Simulation summary

With vdW-DF3-opt1, we obtain for the (110) surface of MgHf2In3 (P4/mmm) (8.8 Å film) a WF of 4.08 eV. Calculations on a (11-20) film of SrIrNiZn (about 8 Å thick, with Pt for the outermost Ir) with r2SCAN yield a WF of 3.67 eV. Calculations on the (100) surface of Sr2PtZn (P21/m) (11.5 Å film) with r2SCAN+SOC yield a WF of 3.06 eV. With vdW-DF-cx, we obtain for a (110) slab of FePd$_2$Au (P4/mmm, #123) (d$_{slab}$ = 7.8 Å) a WF of 5.08 eV.